Computed values

According to HSE, a neutral Pd-on-Mg antisite in MgScPd$_6$ (No. 123) (32-site supercell) has a DOS within ~0.4 eV of E$_F$ of 0.573 states/eV per atom.
At the BEEF-vdW level, an Au atom occupying a Pt lattice site (11-fold site) in LaPt$_6$Ge$_3$Si (No. 187) (1 of 18 replaced) shows an energy of substitution of 1.17 eV.
At the MS1 level, Ru$_2$CuAl$_3$ (No. 51) (remark: doubtful: it includes the strain energy of another functional's geometry) shows an E$_{form}$ of -0.65 eV per atom.
At the r²SCAN level, an O atom occupying a F lattice site in CsIF$_6$ (No. 148) (1 of 18 replaced) shows an energy of substitution of 2.02 eV.
At the r²SCAN+rVV10 level, a Pb atom occupying a Tl lattice site (site 1 of 2) in KTl (No. 194) (1 of 16 replaced) (remark: doubtful) shows a net spin magnetisation per cell of 0.000 μB and a largest local magnetic moment (spin contribution) of 0.114 μB.
At the rev-vdW-DF2 level, a neutral Se-on-S antisite (site 2 of 3) in a sheet of NbWS$_3$Se (36-atom cell, chemical potentials of the pure elements) (remark: doubtful: it includes the strain energy of another functional's geometry) shows a formation energy of 0.67 eV.
At the PET-OMAD-S (machine-learned potential) level, Si substituting for Ga (next to 8 Ga, 2 Mg and 2 Zn) in MgZnGa6 (P4/mmm) (1 in 24) shows an energy of substitution of 0.49 eV.
According to r²SCAN, Al substituting for Mn in beta-MnO2 (P42/mnm) (1 in 8) has a lattice parameter a of 4.377 angstrom, a lattice constant c of 2.854 angstrom, an average distance from the dopant site to its 6 nearest neighbors of 1.881 angstrom and a relative change in volume per atom of -0.547 %.
At the MACE-MPA-0 (machine-learned potential) level, Co$_6$Si$_3$Ge (No. 8) shows an isotropic aggregate V$_S$ of 3.351 km s⁻¹ and an elastic-constant Debye temperature T$_D$ of 489.0 K.
At the HSE12 level, LaRhSn$_2$ (No. 63) shows a DOS within ~0.2 eV of E$_F$ of 0.337 states/eV per atom.
According to r²SCAN, Ta$_4$WMo$_5$(1 1 0) surface (No. 123) (9.0 Å thick layer) has an average nearest-neighbor distance of 2.707 angstrom, a vertical distance between the film's topmost and bottommost nuclei of 6.797 angstrom and a minimum atomic pair distance r$_{min}$ of 2.615 angstrom.
At the LDA level, a Si atom occupying an Al lattice site in low-cristobalite AlPO$_4$ (1 of 4 replaced) shows a calculated largest eigenvalue gap in the neighborhood of the Fermi level of 5.606 eV and a calculated electronic gap between occupied and empty levels of 0.000 eV. Experimentally, undoped AlPO4 (phase not stated) has an optical gap of 8.1 eV.
At the r²SCAN level, Hg$_3$STe$_2$(1 0 0) surface (No. 119) (6.7 Å thick layer) shows an average nearest-neighbor distance of 2.675 angstrom, a vertical distance between the film's topmost and bottommost nuclei of 5.124 angstrom and a minimum atomic pair distance r$_{min}$ of 2.524 angstrom.
At the PBEsol+D3(BJ) level, the (100) surface of K2MgSnTe4 (I-42m) (4.3 Å film) (remark: doubtful: it includes the strain energy of another functional's geometry) shows a γ$_{surf}$ of 0.43 J/m².
At the PET-OMat-S (machine-learned potential) level, PdAu$_2$Al$_6$ (No. 71) shows an atomic volume of 18.2 Å3/atom.
At the BEEF-vdW level, a Zn atom occupying a Pd lattice site (next to 2 Mg, 4 Mn and 6 Pd) in MgMn$_2$Pd$_5$ (No. 12) (1 of 20 replaced) shows a DOS within ~0.4 eV of E$_F$ of 0.435 states/eV per atom, a spin polarization near the Fermi level of 0.35 %, a net spin magnetisation per cell of 0.290 μB and a largest local magnetic moment (spin contribution) of 3.866 μB.